First-principles data

We ran RPBE//r2SCAN+rVV10 on the etch step (*Si)GeH2F + H(g) → *Si• + GeH3F(g) (H• breaking the last Ge-Si back bond, from the Ge side) on H/Si(111) at a coverage of one H on every top-layer Si atom (1.15 nm² slab model) (remark: r2SCAN+rVV10 missed its lab check on barriers; no saddle was found; semilocal DFT tends to lower or remove radicals' barriers) and found that its overall Ea (max. rise from any state to a later one, incl. desorption) is 0.02 eV. We ran HSE on the H–O complex (Hᵢ–Oᵢ) in α-quartz O₂Si (P3₂21) (spin state with total moment 1 μB for defect charge 0 and 0 μB for defect charge -1, metastable form of the defect at charge 0) (remark: such values missed their lab check) and found that its E(q = 0, Req of q = -1) − E(q = 0, Req of q = 0) is 1.61 eV and its E(q = -1, Req of q = 0) − E(q = -1, Req of q = -1) is 2.44 eV. We ran r²SCAN on an O atom (bonded to 1 In, 2 Ga and 1 Zn; to 1 In and 2 Ga without the defect; 3.68 Å from the defect) at interstitial H (charge -1; as a hydroxyl; nearest metals Ga at 2.4 Å, Zn at 2.6 Å, Zn at 2.8 Å, In at 2.9 Å and Ga at 3.0 Å) in amorphous indium gallium zinc oxide with an atomic ratio of In:Ga:Zn = 4:2:3 (remark: not checked against measurements; a learned potential made the glass; metals trap two of the electrons, and in HSE06 such forms are almost never as stable as charge +1; without the cell's charged background, about 0.2 eV higher per unit of positive charge; with the core hole its sign may differ) and found that its O 1s BE shift (initial state only) vs. mean O BE of the defect-free film is 0.04 eV and its initial-state O 1s core-level binding energy shift relative to the same atom in the defect-free structure is 0.44 eV. When the fcc Rh(111) junction with an C areal density of 3.6 × 10¹⁸ m⁻² between the two Rh leads (aligned leads with parallel close-packed rows, layers given bottom to top) is calculated with LAK + Landauer transport (remark: the same calculation in r2SCAN missed its lab check on sharp joins of pure metals; an idealized interface), the specific resistance is 0.127 fΩ m², the average reflection probability R is 21.9 % and the Landauer conductance per unit cross-sectional area is 1.731 ×10¹⁵ S/m². We ran r²SCAN on an O atom (bonded to 2 In and 1 Ga at 1.82 to 2.14 Å) in a-InGaO (In:Ga = 1:1) (quenched structure 2, no defects) (remark: such values missed their lab check; a learned potential made the glass) and found that its ¹⁷O quadrupole coupling C_Q (eQV_zz/h) is 5.73 MHz and its EFG asymmetry parameter η is 0.35. We ran transition-state theory on HSE06-D3(BJ)//r2SCAN+rVV10 on the reaction O-H* + HfCp2Me2 → O-Hf(C5H5)2Me* + CH4 (HfCp2Me2 = bis(cyclopentadienyl)dimethylhafnium) at a full inhibitor layer of acetic acid (bound by AcOH + OH* → C2H3O2* + H2O; 6.7 per nm²), less one molecule per cell, on amorphous HfO₂ film surface with an areal OH density of 6.7/nm² (A = 1.19 nm², P = 10 Pa) (remark: not checked against measurements; a surface atom is drawn up, over an unknown barrier; one patch of a glass that a learned potential made; with estimated vibrations) and found that its Arrhenius activation energy for product desorption into the gas phase at 250 °C is 0.13 eV and its log10 of the desorption rate constant of the gaseous product in s⁻¹ at 250 °C is 11.7. We ran DD-RSH-CAM on an Er-on-In substitution in monoclinic ordered In₀.₁₂₅Al₀.₈₇₅N (Cm) (ordered alloy) and found that its spectral width of the emission at room temperature (e⁻ capture, initial q = +1) is 0.60 eV. We ran r²SCAN on Nb2AlC MAX phase (P63/mmc) (r2SCAN structure) and found that its average carrier speed at the Fermi level is 6.11 ×10⁵ m/s. We ran DFT-LDA on RP-phase Ca₂TiO₄ ((001) film at 0% biaxial strain, space group Pbca, the ideal Ruddlesden-Popper cell's axes a ≤ b, single domain at 0 K and fixed strain) (remark: the same calculation in r2SCAN+rVV10 missed its lab check) and found that its secant permittivity along the film normal between ±1 MV/cm is 17.5, its out-of-plane induced polarization at 1 MV/cm is 1.46 μC/cm² and its capacitive energy density at 1 MV/cm (E ⊥ film plane) is 0.73 J/cm³. We ran r²SCAN on the O₂ interstitial in amorphous Ga-Zn oxide with a cation ratio of Ga:Zn = 2:1 (in charge state 0, as molecular O₂ with triplet spin and no metal–oxygen bonds) (remark: a learned potential made the glass) and found that its bond distance R_O–O is 1.206 Å, its highest harmonic wavenumber of the defect with the host atoms frozen is 1595 cm^-1 and its mean q_Bader of that O is -0.03 e. We ran r2SCAN-D4//ωB97X-D3(BJ) on the gas-phase oxidative addition Rh(hfac)(CO)2 + SiH4 → RhH(SiH3)(hfac)(CO)2 (hfac: hexafluoroacetylacetonate) (remark: the same calculation in ωB97M-V missed its lab check on activation energies) and found that its singlet TS enthalpy relative to isolated reactants (T = 298 K) is 40.0 kJ/mol. We ran RPBE//rev-vdW-DF2 on the reaction 3/2 TiSi2(s) + Si2Cl6(g) → 5 Si(s) + 3/2 TiCl4(g) (remark: this method missed its lab check, putting depositions too far uphill) and found that its reaction energy (electronic) is -0.65 eV, its ΔrG at 200 °C, pi = 1 bar for every gas is -1.03 eV, its ΔrG at 300 °C, pi = 1 bar for every gas is -1.10 eV and its ΔrG at 400 °C, pi = 1 bar for every gas is -1.17 eV. When the 99 O atoms in amorphous indium gallium zinc oxide with an atomic ratio of In:Ga:Zn = 2:1:1 (quenched structure 4, no defects) is calculated with r²SCAN (remark: such values missed their lab check; a learned potential made the glass), the site-averaged absolute value of C_Q for ¹⁷O (all O sites) is 3.39 MHz, the average magnitude of C_Q(¹⁷O) for the 40 O atoms bonded to 3 metals is 4.71 MHz and the average magnitude of C_Q(¹⁷O) for the 57 O atoms bonded to 4 metals is 2.50 MHz. We ran r2SCAN+rVV10 on wurtzite Ga₀.₇₅Sc₀.₂₅N doped with 4.17% Y on the cation sites (unstressed single-domain crystal, disorder represented by a single Ga₃₄Sc₁₂Y₂N₄₈ quasirandom cell) (remark: not checked against measurements) and found that its elastic modulus C11 is 287 GPa, its elastic modulus C12 is 142 GPa, its elastic modulus C13 is 121 GPa, its elastic modulus C33 is 246 GPa and its elastic modulus C44 is 77 GPa. We ran r2SCAN+rVV10//rev-vdW-DF2 on Al–ligand bond cleavage on Al-terminated Al₃Ti(110) (Al(CH₃CH(CH₂)CH₃)Br* → AlBr* + CH₃CH(CH₂)CH₃*) (remark: this method puts whole depositions too far uphill) and found that its reaction energy relative to isolated adsorbed species, without coadsorbate interactions is 0.54 eV. When the gas-phase protolysis Al(CH3CH(CH3)O)(CH3)2 + HI → Al(CH3)2I + CH3CH(CH3)OH is calculated with collision theory for hard spheres 5 Å across (remark: not checked against measurements; no saddle was found, and the real rate may be far lower), the upper limit to log₁₀ k at 100 °C (high-pressure limit, k in cm³ molecule⁻¹ s⁻¹) is -9.5, the upper limit to log₁₀ k at 200 °C (high-pressure limit, k in cm³ molecule⁻¹ s⁻¹) is -9.5, the upper limit to log₁₀ k at 300 °C (high-pressure limit, k in cm³ molecule⁻¹ s⁻¹) is -9.5 and the upper limit to log₁₀ k at 400 °C (high-pressure limit, k in cm³ molecule⁻¹ s⁻¹) is -9.4. When an intermediate in the gas-phase ligand metathesis ZnCl₂ + AlI₃ → ZnClI + AlClI₂ (singlet spin state, old bonds retained alongside the new) is calculated with ωB97X-D3(BJ), the Al-Cl bond distance (bond that forms during the reaction) is 2.18 Å and the MBO of the Al–Cl bond that forms in the reaction is 0.89. We ran r²SCAN on oxygen interstitial in an amorphous Ta₂O₅ capacitor stack with TiN(001) electrodes and 5.2 additional O atoms per nm² (in the electrode, 2.3 Å from interface 1, 8.6×10¹³ cm⁻²) (remark: one site in one model; the defect moves or rebonds away from this site; includes a wider rearrangement of the stack; only its sign was checked against measurements) and found that its electron injection barrier shift (positive = EWF increase) is -0.07 eV. When gaseous Zr(NMe2)2(OH)2 (name: bis(dimethylamido)dihydroxozirconium) is calculated with ωB97M-V without VV10//ωB97X-D3(BJ), the dipole moment is 0.14 D. We ran r2SCAN+rVV10 on tetragonal (P42/nmc) Hf0.25Zr0.75O2 with Ca on 3.12% of the cation sites and compensating vacancies on 1.56% of the O sites (stress-free, one quasi-random Zr24Hf7CaO63 cell) and found that its average effective coordination number of O is 3.4 and its average first-shell bond length of O is 2.154 Å. When the reaction In (adatom) + Ga (top layer) → In (top layer) + Ga (adatom) (an adatom's exchange into the top layer) on GaN(101̄0) clean surface (lateral cell area of 1.32 nm²) is calculated with HSE06-D3(BJ)//r2SCAN+rVV10 (remark: not checked against measurements), the forward activation energy is 2.15 eV and the barrier for the reverse reaction is 1.28 eV. We ran ωB97M-V//ωB97X-D3(BJ) on the formation of the GeF₂Br⁺/F⁻ ion pair in electron collisions with free GeF₃Br molecules (remark: not checked against measurements) and found that its thermodynamic threshold (T = 0 K) is 10.97 eV. We ran r²SCAN on H_i defect in amorphous In-Ga-Zn oxide, cation ratio In:Ga:Zn = 1:1:2 (162-atom supercell, sample 5) (remark: a learned potential made the glass; not checked against measurements; the RPA puts such levels lower in energy) and found that its thermodynamic transition level (+1/-1) below EC (most favorable site per charge state, only hydride configurations at q = -1) is -1.10 eV. We ran scalar-relativistic r2SCAN on an isolated pair of neutral N and Ne atoms (lowest electronic state found, head-on collision, by centre-of-mass energy) (remark: not checked against measurements) and found that its minimum approach distance at an energy of 1000 eV is 0.264 Å and its minimum approach distance at an energy of 3000 eV is 0.1447 Å.